At the PBEsol level, Mg₂Sc₃MnS₈ (space group No. 166) (at p = 3 GPa) shows a volume change of -3.638 %. According to r2SCAN, YRu₂Cd₃ (space group No. 191) (at p = 20 GPa) has a volume change of -12.11 %. According to r2SCAN, Ti₃GaN₂ (space group No. 194) (at p = 5 GPa) has a volume change of -2.403 %. At the PBEsol level, MgMnTeO₆ (space group No. 149) (at p = 6 GPa) (remark: not the ground state) shows a volume change of -4.289 %. At the PBEsol level, Nb₆Fe₇ (space group No. 166) (at p = 4 GPa) shows a volume change of -1.853 %. According to r2SCAN, V₄W (space group No. 166) (at p = 4.5 GPa) has a volume change of -1.982 %. According to HSE06+D3, CO₂ (space group No. 136) (at p = 4 GPa) has a volume change of -21.79 %. According to PBEsol, MnRu₂Li (space group No. 166) (at p = 12 GPa) has a volume change of -4.892 %. According to r2SCAN+D3(BJ), NbW3SSe7 (space group P3m1) (at 4.5 GPa) has a volume change of -7.016 %. According to HSE06, SrBi₂TiO₆ (space group No. 146) (at p = 6 GPa) has a volume change of -7.112 %. At the r2SCAN level, Pd₂Si (space group No. 194) (at p = 10 GPa) shows a volume change of -4.859 %. At the HSE06 level, In₂Al₄As₅Sb (space group No. 156) (at p = 8 GPa) shows a volume change of -9.390 %. At the r2SCAN+D3(BJ) level, C₂H₉N₁₁O₈ (space group No. 15) (at p = 1 GPa) shows a volume change of -3.799 %. According to r2SCAN+rVV10, TiSnPtSe6 (space group P312) (at 8 GPa) has a volume change of -14.86 %. According to PBEsol, SmNiRuGe₂ (space group No. 119) (at p = 4.5 GPa) has a volume change of -3.469 %. According to r2SCAN, Lu₂NBi (space group No. 129) (at p = 4 GPa) has a volume change of -4.441 %. At the r2SCAN level, Hg₄Zn₂S₃Te₃ (space group No. 156) (at p = 4.5 GPa) shows a volume change of -7.173 %. According to r2SCAN+rVV10, GeSi6C3 (space group R3m) (at 3 GPa) (remark: doubtful: the cell's symmetry or starting geometry may have kept it from a lower structure) has a volume change of -4.574 %. According to r2SCAN, Sn₃Pb₂Si₃ (space group No. 156) (at p = 3 GPa) has a volume change of -5.244 %. At the r2SCAN level, NaLaTi2O6 (space group P4/mmm) (at 2.5 GPa) shows a volume change of -1.244 %. At the PBEsol level, Ti₂CoAl₅ (space group No. 123) (at p = 4.5 GPa) shows a volume change of -3.329 %. According to r2SCAN+D3(BJ), C₂₂H₁₉NOSe (space group No. 1) (at p = 1 GPa) (remark: doubtful: two programs disagree under rVV10) has a volume change of -6.781 %. According to r2SCAN, Ba3ZnAs2O (space group P4/mmm) (at 1 GPa) has a volume change of -2.799 %. At the r2SCAN level, Ge₅SSe₂Te₂ (space group No. 166) (at p = 4 GPa) shows a volume change of -5.799 %.